Simulation summary

thallium antimonide [P6_3mc]; r2SCAN; density: 7.21 g/cm³; decomposition energy (negative if stable): 132 meV atom⁻¹; cohesive energy: 2.21 eV atom⁻¹; DOS at the Fermi level: 0.05 per eV per atom
wurtzite lithium bromide [P6_3mc]; r2SCAN+rVV10; density: 2.94 g/cm³; decomposition energy (negative if stable): 13 meV atom⁻¹; cohesive energy: 3.27 eV atom⁻¹ [expt.: LiBr (Fm-3m): density = 3450 kg/m³ (298 K), cohesive energy = 3.224 eV per atom]
Y4BiTe3 [I4/mmm]; r2SCAN+D4; density: 6.65 g/cm³; decomposition energy (negative if stable): 18 meV atom⁻¹; DOS at the Fermi level: 0.52 per eV per atom
HoCd3Pb [Imma]; r2SCAN; density: 9.78 g/cm³; decomposition energy (negative if stable): 35 meV atom⁻¹; DOS at the Fermi level: 0.38 per eV per atom
Ag6MnTaSe8 [F-43m]; r2SCAN; density: 5.25 g/cm³; decomposition energy (negative if stable): 73 meV atom⁻¹; cohesive energy: 3.38 eV atom⁻¹
Sc4Ge3O12 [P-1]; r2SCAN; density: 4.96 g/cm³; decomposition energy (negative if stable): 76 meV atom⁻¹; cohesive energy: 6.10 eV atom⁻¹
CsZnP [P6_3/mmc]; r2SCAN+rVV10; density: 4.57 g/cm³; decomposition energy (negative if stable): -78 meV atom⁻¹; cohesive energy: 2.55 eV atom⁻¹
K2Pd3S4 [Fddd]; r2SCAN+rVV10; density: 4.27 g/cm³; decomposition energy (negative if stable): -13 meV atom⁻¹; cohesive energy: 3.87 eV atom⁻¹
KSmGeSe4 [P2_1]; r2SCAN; density: 4.64 g/cm³; decomposition energy (negative if stable): -23 meV atom⁻¹ [expt.: KSmGeSe4 (monoclinic): density = 4.76 g/cm³ (calculated from X-ray cell)]
Hf4TiN4 [I4/m]; r2SCAN; density: 12.13 g/cm³; decomposition energy (negative if stable): 53 meV atom⁻¹; cohesive energy: 7.19 eV atom⁻¹; DOS at the Fermi level: 0.40 per eV per atom
CsErSe2 [R-3m]; r2SCAN+rVV10; density: 6.07 g/cm³; decomposition energy (negative if stable): -93 meV atom⁻¹
Zr3TaC4 [Pm-3m]; r2SCAN; density: 8.35 g/cm³; decomposition energy (negative if stable): 26 meV atom⁻¹; cohesive energy: 7.87 eV atom⁻¹; DOS at the Fermi level: 0.20 per eV per atom
Ho3Fe4Ge4 [Immm]; r2SCAN; density: 8.74 g/cm³; decomposition energy (negative if stable): 38 meV atom⁻¹; DOS at the Fermi level: 0.53 per eV per atom
icosahedral boron arsenide (B6As); r2SCAN+rVV10; density: 3.61 g/cm³; decomposition energy (negative if stable): -178 meV atom⁻¹; cohesive energy: 6.05 eV atom⁻¹ [expt.: density = 3.59 g/cm³ (boron carbide type, rhombohedral, 300 K, pycnometric)]
HfSe [P-6m2]; r2SCAN; density: 11.06 g/cm³; decomposition energy (negative if stable): -61 meV atom⁻¹; cohesive energy: 5.78 eV atom⁻¹; DOS at the Fermi level: 0.06 per eV per atom
Y4TeS5 [C2/m]; r2SCAN; density: 3.86 g/cm³; decomposition energy (negative if stable): 125 meV atom⁻¹; cohesive energy: 5.52 eV atom⁻¹
Ti2CSe [P6_3/mmc]; r2SCAN; density: 5.78 g/cm³; decomposition energy (negative if stable): -72 meV atom⁻¹; cohesive energy: 6.10 eV atom⁻¹; DOS at the Fermi level: 0.28 per eV per atom
CuPt-ordered GaAs0.5P0.5 [R3m]; r2SCAN; density: 4.74 g/cm³; decomposition energy (negative if stable): 10 meV atom⁻¹; cohesive energy: 3.46 eV atom⁻¹
HoFeO3 [Pnma]; r2SCAN+U; density: 8.01 g/cm³; decomposition energy (negative if stable): -16 meV atom⁻¹ [expt.: density = 7.956 g/cm³ (single crystal, X-ray density, X-ray diffraction)]
Ti2GeO6 [P4_2/mnm]; r2SCAN; density: 4.84 g/cm³; decomposition energy (negative if stable): 33 meV atom⁻¹; cohesive energy: 6.14 eV atom⁻¹
Sc5Si4 [P4_12_12]; r2SCAN; density: 3.28 g/cm³; decomposition energy (negative if stable): 17 meV atom⁻¹; cohesive energy: 5.14 eV atom⁻¹; DOS at the Fermi level: 0.64 per eV per atom
KCeAuS3 [Cmcm]; r2SCAN+rVV10; density: 5.33 g/cm³; decomposition energy (negative if stable): 17 meV atom⁻¹; cohesive energy: 4.51 eV atom⁻¹
Mg4Te3S [R3m]; r2SCAN+rVV10; density: 3.49 g/cm³; decomposition energy (negative if stable): 65 meV atom⁻¹; cohesive energy: 3.36 eV atom⁻¹
orthorhombic perovskite scandium aluminate; r2SCAN; density: 4.29 g/cm³; decomposition energy (negative if stable): 15 meV atom⁻¹; cohesive energy: 6.80 eV atom⁻¹ [expt.: density = 4.28 g/cm³ (perovskite)]
Au11V6O26 [P-1]; r2SCAN+U; density: 7.63 g/cm³; decomposition energy (negative if stable): 129 meV atom⁻¹; DOS at the Fermi level: 0.13 per eV per atom
Ti3Sn [Pm-3m]; r2SCAN+rVV10; density: 5.97 g/cm³; decomposition energy (negative if stable): 41 meV atom⁻¹; cohesive energy: 4.88 eV atom⁻¹; DOS at the Fermi level: 0.85 per eV per atom [expt.: Ti3Sn (P63/mmc): density = 6 g/cm³]
Rb2Sn2S3 [P2_1/c]; r2SCAN+rVV10; density: 3.86 g/cm³; decomposition energy (negative if stable): 36 meV atom⁻¹; cohesive energy: 3.48 eV atom⁻¹
Co3Ga7 [Im-3m]; r2SCAN; density: 7.52 g/cm³; decomposition energy (negative if stable): 105 meV atom⁻¹; cohesive energy: 3.50 eV atom⁻¹; DOS at the Fermi level: 0.43 per eV per atom
Ca4Al6O13 [I-43m]; r2SCAN+U; density: 2.59 g/cm³; decomposition energy (negative if stable): 38 meV atom⁻¹ [expt.: density = 2.5 g/cm³ (sodalite type, single crystal, directly measured density)]
tetragonal samarium vanadate [I4_1/amd]; r2SCAN; density: 5.22 g/cm³; decomposition energy (negative if stable): -237 meV atom⁻¹
orthorhombic dicalcium germanide; r2SCAN; density: 3.04 g/cm³; decomposition energy (negative if stable): -74 meV atom⁻¹; cohesive energy: 3.41 eV atom⁻¹
Li2Ti4O9 [P-3c1]; r2SCAN; density: 3.85 g/cm³; decomposition energy (negative if stable): 5 meV atom⁻¹; cohesive energy: 6.30 eV atom⁻¹